First-principles data

Rb4AlIn2GaAs4O2 (P1) by SevenNet-l3i5 (machine-learned potential) => ΔH_mix relative to Rb2InGaAs2O (Cm) and Rb2AlInAs2O (Cm) -0.103 meV atom⁻¹